Relaxed structures from a DFT study of Be on Ga's site next to Ti on Ga's site in Ga2O3 (C2/m)

They can include metastable forms and reference structures, such as a clean host or a free molecule. Learned potentials proposed many of the starting structures, and made any amorphous part.

A periodic cell (BeGa66O102Ti, charge -1, net moment 1 μB), relaxed in DD-r2SCAN (26.5% exact exchange):
170
Lattice="-3.3153 -4.5262 -11.2031 -1.3831 -12.0698 5.6015 -10.7797 6.0349 -5.6015" pbc="T T T"
Ga -13.417 1.508 -15.162
O -12.956 -4.528 -13.391
O -12.968 -1.516 -13.393
O -12.971 1.486 -13.408
Ga -10.091 -2.975 -12.848
Ga -10.073 0.104 -12.838
O -9.109 -4.5 -12.571
O -9.119 -1.458 -12.563
Ga -13.279 -6.039 -12.227
Ga -13.302 -3.021 -12.239
Ga -13.295 -0.003 -12.243
O -11.42 -6.02 -11.556
O -5.336 -4.524 -11.572
O -11.425 -3.009 -11.564
O -11.422 -0.005 -11.567
O -7.371 -6.029 -10.857
O -13.45 -7.553 -10.824
O -13.464 -4.526 -10.841
O -7.38 -3.017 -10.843
O -13.466 -1.513 -10.845
Ga -5.505 -6.034 -10.171
Ga -11.584 -4.537 -10.17
Ga -5.507 -3.013 -10.169
Ga -11.589 -1.505 -10.167
Ga -11.556 1.531 -10.232
Ga -11.601 -10.517 -10.055
Ga -11.592 -7.596 -10.058
O -3.614 -6.039 -9.852
O -9.69 -4.523 -9.854
O -9.674 -7.543 -9.833
O -9.693 -1.516 -9.835
O -9.686 1.492 -9.821
Ga -8.708 -9.066 -9.551
Ga -8.699 -6.027 -9.567
Ga -8.708 -3.021 -9.55
Ga -8.705 -0.012 -9.545
O -11.927 -12.071 -8.998
O -5.844 -7.544 -9.019
O -11.927 -6.036 -9.009
O -5.833 -4.523 -9.014
O -11.924 -3.025 -9.016
O -5.841 -1.506 -9.012
O -11.923 0.009 -9.03
O -11.903 3.018 -9.035
O -11.877 -9.056 -8.872
O -8.278 -12.069 -7.789
O -8.188 -9.115 -7.82
O -8.25 -5.985 -7.814
O -8.264 -3.01 -7.786
O -8.255 -0.005 -7.782
Be -11.439 -9.07 -7.265
Ga -11.47 -3.054 -7.252
Ga -11.477 -0.011 -7.27
Ga -11.466 3.013 -7.27
Ga -5.388 -13.586 -7.249
Ga -5.409 -10.572 -7.247
Ga -5.408 -7.548 -7.247
Ga -11.481 -6.124 -7.248
Ga -5.373 -4.516 -7.247
Ga -5.374 -1.517 -7.248
O -4.402 -12.076 -6.964
O -10.545 -10.424 -6.982
O -4.421 -9.06 -6.967
O -10.579 -7.683 -6.99
O -4.415 -6.043 -6.966
O -10.505 -4.577 -6.965
O -4.374 -3.015 -6.971
O -10.498 -1.526 -6.966
O -10.493 1.499 -6.96
O -10.479 4.522 -6.961
Ga -2.423 -3.018 -6.673
Ga -8.609 -13.57 -6.638
Ga -8.665 -10.555 -6.648
Ti -8.693 -7.567 -6.643
Ga -8.6 -4.517 -6.635
Ga -8.597 -1.507 -6.63
Ga -8.596 1.509 -6.636
O -6.724 -13.581 -5.965
O -6.725 -10.579 -5.953
O -12.736 -9.058 -6.024
O -12.801 -6.033 -5.96
O -6.707 -4.512 -5.956
O -6.713 -1.51 -5.959
O -6.723 1.504 -5.956
O -6.716 -7.54 -5.941
O -2.669 -4.528 -5.258
O -2.662 -1.509 -5.257
O -8.772 -12.081 -5.243
O -8.75 -9.125 -5.213
O -8.76 -5.968 -5.22
O -8.758 -3.006 -5.237
O -8.761 -0.001 -5.236
O -8.764 3.014 -5.236
Ga -6.893 -12.062 -4.573
Ga -6.891 -9.062 -4.562
Ga -12.925 -7.576 -4.63
Ga -6.885 -6.026 -4.556
Ga -6.875 -3.014 -4.558
Ga -6.881 0.004 -4.559
Ga -6.886 3.033 -4.558
O -4.997 -15.084 -4.249
O -4.995 -12.067 -4.244
O -4.995 -9.052 -4.232
O -11.039 -7.532 -4.235
O -4.987 -6.027 -4.235
O -11.072 -4.518 -4.222
O -4.978 -3.014 -4.238
O -11.069 -1.513 -4.236
O -4.983 -0.004 -4.239
O -11.077 1.506 -4.241
Ga -4.016 -13.575 -3.956
Ga -10.094 -9.066 -3.955
Ga -4.013 -7.541 -3.953
Ga -3.988 -4.522 -3.965
Ga -3.982 -1.509 -3.967
Ga -10.095 3.015 -3.952
Ga -4.011 -10.561 -3.949
Ga -10.076 -6.017 -3.926
Ga -10.08 -3.015 -3.94
Ga -10.093 0 -3.949
O -7.221 -10.568 -3.401
O -7.234 -7.541 -3.408
O -7.217 -4.515 -3.394
O -7.222 -1.503 -3.407
O -7.22 1.517 -3.411
O -3.565 -13.557 -2.203
O -3.561 -10.558 -2.187
O -9.643 -9.056 -2.186
O -3.556 -7.543 -2.19
O -9.621 -6.027 -2.166
O -3.552 -4.523 -2.197
O -9.627 -3.022 -2.176
O -3.553 -1.504 -2.197
O -3.561 1.516 -2.189
Ga -6.776 -10.56 -1.641
Ga -6.788 -7.538 -1.639
Ga -6.783 -4.515 -1.621
Ga -6.78 -1.489 -1.638
O -5.791 -12.067 -1.355
O -5.793 -9.047 -1.362
O -5.793 -6.03 -1.369
O -11.866 -4.533 -1.361
O -5.791 -3.003 -1.359
Ga -3.896 -12.072 -1.034
Ga -3.897 -9.051 -1.036
Ga -9.962 -7.544 -1.025
Ga -3.897 -6.031 -1.042
Ga -9.966 -4.524 -1.008
Ga -3.893 -3.016 -1.048
Ga -3.897 0.004 -1.046
O -2.021 -9.059 -0.358
O -2.021 -6.04 -0.367
O -2.019 -3.018 -0.372
O -8.11 -7.558 -0.35
O -8.1 -4.52 -0.315
O -4.061 -4.528 0.35
O -4.061 -10.561 0.361
O -4.06 -7.547 0.359
O -10.135 -6.026 0.382
Ga -2.185 -10.574 1.04
Ga -2.184 -7.552 1.032
Ga -2.192 -4.531 1.033
O -6.373 -6.045 1.34
O -6.372 -9.056 1.36
Ga -5.39 -10.562 1.649
Ga -5.392 -7.545 1.648
O -2.512 -12.091 2.175
O -2.53 -9.059 2.192
O -2.515 -6.046 2.183
Ga -2.072 -12.079 3.938

A periodic cell (BeGa66O102Ti, charge +1, net moment 1 μB), relaxed in r2SCAN:
170
Lattice="-3.3555 -4.5596 -11.2827 -1.3864 -12.1589 5.6413 -10.8701 6.0794 -5.6413" pbc="T T T"
Ga -13.519 1.515 -15.264
O -13.053 -4.564 -13.471
O -13.051 -1.517 -13.492
O -13.055 1.523 -13.489
Ga -10.178 -3.019 -12.949
Ga -10.187 0.048 -12.94
O -9.193 -4.548 -12.657
O -9.201 -1.489 -12.662
Ga -13.406 -6.081 -12.321
Ga -13.401 -3.029 -12.341
Ga -13.408 -0.006 -12.333
O -5.388 -4.554 -11.654
O -11.506 -6.079 -11.594
O -11.52 -3.042 -11.642
O -11.526 0.009 -11.635
O -13.55 -7.562 -10.89
O -7.44 -6.076 -10.928
O -13.551 -4.597 -10.887
O -7.453 -3.036 -10.926
O -13.572 -1.531 -10.922
Ga -11.686 -10.639 -10.228
Ga -11.657 -7.625 -10.247
Ga -5.551 -6.079 -10.237
Ga -11.658 -4.536 -10.245
Ga -5.569 -3.041 -10.244
Ga -11.69 -1.524 -10.223
Ga -11.686 1.507 -10.224
O -9.772 -7.587 -9.904
O -3.641 -6.079 -9.913
O -9.773 -4.574 -9.903
O -9.783 -1.531 -9.91
O -9.783 1.512 -9.906
Ga -8.78 -9.116 -9.621
Ga -8.759 -6.08 -9.607
Ga -8.784 -3.045 -9.618
Ga -8.796 -0.01 -9.615
O -12.034 -12.152 -9.077
O -12.035 -9.101 -9.078
O -5.9 -7.599 -9.075
O -5.903 -4.555 -9.082
O -12.037 -3.061 -9.073
O -5.906 -1.515 -9.074
O -12.043 -0.013 -9.068
O -12.032 3.039 -9.085
O -11.934 -6.081 -8.899
O -8.331 -12.141 -7.842
O -8.354 -9.091 -7.841
O -8.267 -6.078 -7.848
O -8.35 -3.065 -7.84
O -8.331 -0.021 -7.842
Ga -5.448 -10.638 -7.3
Ga -11.556 -9.008 -7.305
Ga -5.448 -7.599 -7.296
Ga -5.447 -4.558 -7.304
Ga -11.552 -3.149 -7.301
Ga -5.447 -1.519 -7.301
Ga -11.567 -0.047 -7.294
Ga -11.567 3.021 -7.307
Be -11.496 -6.077 -7.137
O -4.452 -12.16 -6.998
O -10.601 -10.573 -7.017
O -4.445 -9.123 -6.997
O -10.642 -7.437 -7.028
O -4.447 -6.078 -7.015
O -10.639 -4.719 -7.023
O -4.432 -3.031 -7.029
O -10.597 -1.585 -7.008
O -10.586 1.491 -7.014
O -10.576 4.55 -7.028
Ga -8.679 -13.668 -6.694
Ga -8.691 -10.616 -6.69
Ga -8.716 -7.568 -6.695
Ga -8.712 -4.587 -6.691
Ga -2.543 -3.08 -6.659
Ga -8.685 -1.54 -6.684
Ga -8.674 1.503 -6.685
O -12.847 -6.076 -6.095
O -6.785 -13.674 -6.002
O -6.791 -10.629 -6
O -12.92 -9.088 -6.016
O -6.786 -7.6 -5.997
O -6.779 -4.553 -6
O -6.778 -1.523 -6.002
O -6.775 1.506 -6.003
O -8.849 -12.151 -5.282
O -8.852 -9.105 -5.288
O -8.825 -6.078 -5.281
O -2.704 -4.558 -5.276
O -8.841 -3.051 -5.284
O -2.694 -1.494 -5.301
O -8.836 -0.011 -5.277
O -8.83 3.035 -5.285
Ga -6.976 -12.152 -4.604
Ga -6.963 -9.104 -4.606
Ga -13.045 -7.608 -4.608
Ga -6.938 -6.079 -4.604
Ga -6.942 -3.047 -4.602
Ga -6.948 -0.005 -4.589
Ga -6.944 3.041 -4.593
O -5.04 -15.207 -4.269
O -5.059 -12.155 -4.267
O -5.044 -9.104 -4.259
O -11.149 -7.609 -4.284
O -5.028 -6.077 -4.264
O -11.145 -4.552 -4.27
O -5.024 -3.033 -4.278
O -5.03 0 -4.285
O -11.159 1.517 -4.255
O -11.161 -1.52 -4.247
Ga -4.08 -13.684 -4.042
Ga -4.082 -10.626 -4.04
Ga -10.17 -9.134 -3.972
Ga -4.036 -7.591 -3.974
Ga -10.166 -6.084 -3.992
Ga -4.044 -4.555 -3.971
Ga -10.157 -3.032 -3.966
Ga -4.036 -1.514 -3.982
Ga -10.166 0 -3.968
Ga -10.168 3.039 -3.983
O -7.294 -10.635 -3.435
O -7.297 -7.597 -3.433
O -7.29 -4.56 -3.437
O -7.296 -1.526 -3.429
O -7.293 1.521 -3.438
O -3.586 -13.645 -2.242
O -3.586 -10.669 -2.24
O -9.704 -9.137 -2.203
O -3.571 -7.6 -2.2
O -9.705 -6.091 -2.215
O -3.569 -4.554 -2.202
O -9.696 -3.039 -2.187
O -3.567 -1.513 -2.212
O -3.577 1.528 -2.212
Ga -6.835 -10.64 -1.663
Ga -6.822 -7.603 -1.664
Ga -6.817 -4.561 -1.668
Ga -6.823 -1.515 -1.653
O -5.792 -12.159 -1.384
O -5.818 -9.131 -1.384
O -5.829 -6.083 -1.372
O -11.959 -4.556 -1.371
O -5.833 -3.036 -1.369
Ti -3.821 -12.158 -1.122
Ga -10.051 -7.612 -1.053
Ga -10.043 -4.579 -1.062
Ga -3.923 0.005 -1.052
Ga -3.928 -9.078 -1.013
Ga -3.92 -6.068 -1.044
Ga -3.919 -3.032 -1.046
O -2.046 -9.148 -0.37
O -8.161 -7.605 -0.362
O -8.162 -4.558 -0.364
O -2.031 -3.042 -0.358
O -2.036 -6.092 -0.348
O -4.081 -10.663 0.341
O -4.091 -7.603 0.368
O -10.215 -6.07 0.355
O -4.089 -4.557 0.362
Ga -2.17 -10.634 1.03
Ga -2.197 -7.592 1.056
Ga -2.198 -4.556 1.051
O -6.413 -9.121 1.36
O -6.421 -6.073 1.369
Ga -5.425 -10.64 1.656
Ga -5.436 -7.594 1.668
O -2.521 -12.158 2.174
O -2.55 -9.123 2.198
O -2.56 -6.076 2.212
Ga -2.079 -12.164 3.965
Ga -2.092 -9.12 3.973

A periodic cell (BeGa66O102Ti), relaxed in r2SCAN:
170
Lattice="-3.3555 -4.5596 -11.2827 -1.3864 -12.1589 5.6413 -10.8701 6.0794 -5.6413" pbc="T T T"
Ga -13.525 -1.518 -15.257
Ga -13.528 1.523 -15.261
O -13.059 -4.561 -13.46
O -13.061 -1.514 -13.481
O -13.061 1.522 -13.49
Ga -10.191 -3.019 -12.934
Ga -10.179 0.05 -12.944
O -9.202 -1.491 -12.652
O -9.198 -4.545 -12.643
Ga -13.415 -6.085 -12.316
Ga -13.401 -3.029 -12.321
Ga -13.417 0.011 -12.332
O -5.39 -4.558 -11.654
O -11.514 -6.063 -11.604
O -11.524 -3.031 -11.624
O -11.522 0.008 -11.643
O -13.556 -7.571 -10.894
O -7.445 -6.078 -10.926
O -13.567 -4.572 -10.87
O -7.449 -3.041 -10.929
O -13.569 -1.535 -10.905
Ga -11.674 -1.506 -10.267
Ga -11.687 -10.637 -10.226
Ga -11.679 -7.616 -10.208
Ga -5.553 -6.08 -10.241
Ga -5.557 -3.038 -10.244
Ga -11.688 1.529 -10.233
Ti -11.7 -4.64 -10.053
O -9.775 -7.591 -9.909
O -3.646 -6.078 -9.907
O -9.77 -4.571 -9.904
O -9.779 -1.536 -9.901
O -9.779 1.511 -9.901
Ga -8.785 -9.12 -9.622
Ga -8.751 -6.098 -9.598
Ga -8.759 -3.037 -9.617
Ga -8.791 -0.007 -9.613
O -12.033 -12.154 -9.075
O -12.027 -9.108 -9.067
O -5.904 -7.602 -9.079
O -5.908 -4.557 -9.085
O -5.918 -1.522 -9.075
O -12.028 -0.017 -9.08
O -12.031 3.05 -9.089
O -11.962 -6.043 -8.954
O -11.994 -3.083 -9.044
O -8.333 -12.142 -7.847
O -8.35 -9.092 -7.844
O -8.264 -6.076 -7.845
O -8.352 -3.067 -7.838
O -8.33 -0.017 -7.839
Ga -5.446 -10.639 -7.298
Ga -11.55 -9.001 -7.291
Ga -5.458 -7.602 -7.297
Ga -5.458 -4.559 -7.303
Ga -5.422 -1.511 -7.301
Ga -11.569 -0.038 -7.302
Ga -11.567 3.028 -7.316
Ga -11.527 -3.142 -7.226
Be -11.495 -6.079 -7.146
O -4.452 -12.161 -7.006
O -10.593 -10.575 -7.017
O -4.447 -9.12 -7.004
O -10.633 -7.442 -7.023
O -4.459 -6.081 -7.013
O -10.624 -4.708 -7.013
O -4.448 -3.044 -7.02
O -10.585 -1.57 -7.012
O -10.585 1.497 -7.014
O -10.577 4.552 -7.01
Ga -8.675 -13.668 -6.7
Ga -8.687 -10.618 -6.692
Ga -8.736 -7.57 -6.692
Ga -8.722 -4.589 -6.681
Ga -2.534 -3.034 -6.693
Ga -8.671 -1.535 -6.678
Ga -8.672 1.508 -6.679
O -12.817 -6.073 -6.063
O -6.788 -13.677 -6.007
O -6.794 -10.633 -6.005
O -12.903 -9.113 -6.003
O -6.796 -7.6 -5.999
O -6.788 -4.553 -5.997
O -6.775 -1.523 -6.002
O -6.775 1.51 -5.998
O -8.847 -12.156 -5.282
O -8.853 -9.11 -5.285
O -8.827 -6.076 -5.272
O -2.704 -4.563 -5.282
O -8.842 -3.043 -5.279
O -2.688 -1.511 -5.3
O -8.834 -0.006 -5.272
O -8.832 3.036 -5.276
Ga -6.968 -12.156 -4.596
Ga -6.967 -9.105 -4.604
Ga -13.041 -7.578 -4.647
Ga -6.946 -6.077 -4.601
Ga -6.939 -3.043 -4.601
Ga -6.938 -0.001 -4.59
Ga -6.941 3.038 -4.59
O -5.037 -15.198 -4.277
O -5.055 -12.163 -4.281
O -5.053 -9.105 -4.277
O -5.035 -6.075 -4.266
O -5.026 -3.032 -4.267
O -5.027 -0.001 -4.267
O -11.158 1.518 -4.254
O -11.15 -7.607 -4.248
O -11.146 -4.548 -4.243
O -11.158 -1.517 -4.247
Ga -4.057 -13.677 -3.983
Ga -4.099 -10.633 -3.976
Ga -10.172 -9.13 -3.966
Ga -4.051 -7.594 -3.973
Ga -10.171 -6.08 -3.982
Ga -4.042 -4.555 -3.979
Ga -10.158 -3.032 -3.956
Ga -4.019 -1.516 -3.993
Ga -10.164 0.002 -3.961
O -7.298 -10.634 -3.436
O -7.304 -7.593 -3.433
O -7.293 -4.555 -3.434
O -7.298 -1.52 -3.429
O -7.296 1.52 -3.429
O -3.572 -13.686 -2.224
O -3.575 -10.619 -2.226
O -9.704 -9.134 -2.195
O -3.57 -7.602 -2.205
O -9.702 -6.084 -2.203
O -3.574 -4.561 -2.205
O -9.689 -3.035 -2.182
O -3.578 -1.518 -2.21
O -3.583 1.527 -2.212
Ga -6.817 -10.648 -1.66
Ga -6.833 -7.599 -1.663
Ga -6.826 -4.557 -1.662
Ga -6.827 -1.51 -1.654
O -5.803 -12.157 -1.386
O -5.837 -9.118 -1.376
O -5.835 -6.08 -1.375
O -11.958 -4.559 -1.366
O -5.839 -3.033 -1.367
Ga -3.838 -12.155 -1.072
Ga -3.923 -3.038 -1.051
Ga -3.923 0.003 -1.06
Ga -3.927 -9.12 -1.044
Ga -10.053 -7.606 -1.046
Ga -3.924 -6.082 -1.044
Ga -10.047 -4.569 -1.045
O -8.167 -7.602 -0.355
O -2.034 -6.087 -0.353
O -8.163 -4.556 -0.353
O -2.033 -3.042 -0.362
O -2.034 -9.12 -0.349
O -4.075 -10.644 0.343
O -4.091 -7.601 0.359
O -10.217 -6.071 0.364
O -4.091 -4.559 0.36
Ga -2.172 -10.664 1.004
Ga -2.198 -4.562 1.046
Ga -2.202 -7.606 1.057
O -6.415 -9.124 1.372
O -6.421 -6.079 1.368
Ga -5.411 -10.642 1.647
Ga -5.431 -7.6 1.658
O -2.538 -12.16 2.188
O -2.549 -9.133 2.199
O -2.556 -6.079 2.21
Ga -2.079 -12.163 3.963
Ga -2.091 -9.125 3.971

A periodic cell (BeGa66O102Ti, charge -1, net moment 1 μB), relaxed in r2SCAN:
170
Lattice="-3.3555 -4.5596 -11.2827 -1.3864 -12.1589 5.6413 -10.8701 6.0794 -5.6413" pbc="T T T"
Ga -13.541 1.519 -15.268
O -13.064 -4.561 -13.484
O -13.074 -1.528 -13.488
O -13.078 1.497 -13.503
Ga -10.186 -2.999 -12.941
Ga -10.166 0.103 -12.931
O -9.195 -4.534 -12.662
O -9.206 -1.47 -12.655
Ga -13.397 -6.084 -12.313
Ga -13.42 -3.043 -12.327
Ga -13.414 -0.003 -12.331
O -5.391 -4.558 -11.652
O -11.522 -6.067 -11.633
O -11.527 -3.032 -11.643
O -11.523 -0.005 -11.647
O -13.568 -7.609 -10.902
O -7.443 -6.075 -10.935
O -13.582 -4.56 -10.92
O -7.452 -3.04 -10.922
O -13.584 -1.524 -10.924
Ga -11.657 1.542 -10.305
Ga -5.56 -6.079 -10.242
Ga -11.685 -4.571 -10.24
Ga -5.564 -3.036 -10.239
Ga -11.691 -1.516 -10.238
Ga -11.703 -10.593 -10.124
Ga -11.694 -7.653 -10.129
O -9.761 -7.599 -9.902
O -3.655 -6.084 -9.919
O -9.777 -4.557 -9.919
O -9.78 -1.527 -9.902
O -9.771 1.505 -9.889
Ga -8.786 -9.132 -9.615
Ga -8.778 -6.072 -9.632
Ga -8.787 -3.042 -9.615
Ga -8.785 -0.011 -9.609
O -12.038 -12.16 -9.062
O -5.912 -7.6 -9.083
O -12.036 -6.082 -9.071
O -5.901 -4.557 -9.078
O -12.037 -3.048 -9.08
O -5.907 -1.517 -9.076
O -12.035 0.01 -9.096
O -12.015 3.04 -9.102
O -11.981 -9.121 -8.93
O -8.264 -9.176 -7.869
O -8.325 -6.036 -7.862
O -8.344 -12.158 -7.843
O -8.328 -3.032 -7.841
O -8.319 -0.004 -7.836
Ga -5.459 -10.65 -7.3
Be -11.54 -9.139 -7.315
Ga -5.461 -7.604 -7.3
Ga -11.575 -6.167 -7.3
Ga -5.423 -4.549 -7.3
Ga -11.569 -3.074 -7.306
Ga -5.426 -1.528 -7.302
Ga -11.575 -0.01 -7.324
Ga -11.564 3.036 -7.325
O -4.444 -12.166 -7.016
O -10.642 -10.498 -7.034
O -4.464 -9.126 -7.018
O -10.666 -7.742 -7.039
O -4.458 -6.088 -7.018
O -10.596 -4.608 -7.016
O -4.416 -3.037 -7.023
O -10.588 -1.536 -7.017
O -10.583 1.511 -7.012
O -10.569 4.556 -7.013
Ga -8.684 -13.672 -6.687
Ga -8.747 -10.635 -6.694
Ti -8.776 -7.622 -6.699
Ga -8.676 -4.548 -6.68
Ga -2.45 -3.04 -6.721
Ga -8.672 -1.517 -6.677
Ga -8.671 1.521 -6.685
O -12.837 -9.124 -6.072
O -6.784 -13.681 -6.005
O -6.784 -10.656 -5.994
O -6.781 -7.597 -5.984
O -12.905 -6.079 -6
O -6.766 -4.546 -5.996
O -6.771 -1.52 -5.999
O -6.781 1.516 -5.996
O -8.848 -12.171 -5.282
O -8.827 -9.19 -5.258
O -8.836 -6.014 -5.265
O -2.696 -4.561 -5.299
O -8.833 -3.026 -5.275
O -2.689 -1.52 -5.297
O -8.835 0 -5.275
O -8.838 3.037 -5.275
Ga -13.03 -7.632 -4.662
Ga -6.953 -12.151 -4.605
Ga -6.951 -9.128 -4.598
Ga -6.945 -6.072 -4.591
Ga -6.933 -3.037 -4.588
Ga -6.939 0.004 -4.59
Ga -6.944 3.056 -4.59
O -5.041 -15.196 -4.277
O -5.04 -12.156 -4.272
O -5.04 -9.119 -4.261
O -11.129 -7.588 -4.263
O -5.031 -6.072 -4.265
O -11.162 -4.551 -4.25
O -5.022 -3.036 -4.266
O -11.16 -1.524 -4.263
O -5.026 -0.005 -4.267
O -11.168 1.517 -4.268
Ga -4.054 -13.676 -3.982
Ga -4.048 -10.638 -3.975
Ga -10.173 -9.131 -3.982
Ga -4.049 -7.597 -3.979
Ga -10.157 -6.062 -3.954
Ga -4.023 -4.556 -3.992
Ga -10.163 -3.037 -3.964
Ga -4.017 -1.521 -3.993
Ga -10.175 0 -3.974
Ga -10.177 3.037 -3.978
O -7.292 -10.644 -3.427
O -7.305 -7.597 -3.435
O -7.287 -4.55 -3.42
O -7.29 -1.514 -3.431
O -7.289 1.528 -3.436
O -3.585 -13.657 -2.219
O -3.581 -10.636 -2.202
O -9.71 -9.122 -2.202
O -3.577 -7.599 -2.206
O -9.688 -6.071 -2.182
O -3.573 -4.558 -2.212
O -9.694 -3.044 -2.19
O -3.574 -1.516 -2.212
O -3.581 1.526 -2.204
Ga -6.831 -10.637 -1.657
Ga -6.844 -7.594 -1.655
Ga -6.834 -1.501 -1.651
Ga -6.838 -4.549 -1.636
O -5.837 -12.155 -1.368
O -5.84 -9.113 -1.375
O -5.84 -6.076 -1.382
O -11.959 -4.567 -1.373
O -5.838 -3.026 -1.371
Ga -3.929 -6.077 -1.051
Ga -3.925 -3.039 -1.056
Ga -3.928 0.003 -1.054
Ga -3.928 -12.161 -1.043
Ga -3.929 -9.118 -1.045
Ga -10.04 -7.599 -1.033
Ga -10.044 -4.558 -1.016
O -2.036 -9.126 -0.357
O -2.037 -6.085 -0.367
O -2.034 -3.04 -0.372
O -8.171 -7.611 -0.349
O -8.162 -4.554 -0.314
O -4.091 -10.64 0.361
O -4.091 -7.603 0.359
O -10.213 -6.07 0.383
O -4.093 -4.561 0.35
Ga -2.2 -10.651 1.049
Ga -2.199 -7.607 1.041
Ga -2.207 -4.564 1.041
O -6.419 -9.123 1.371
O -6.418 -6.088 1.352
Ga -5.428 -10.64 1.662
Ga -5.431 -7.601 1.662
O -2.537 -12.18 2.19
O -2.556 -9.125 2.207
O -2.542 -6.09 2.199
Ga -2.083 -12.167 3.963
Ga -2.084 -9.126 3.981
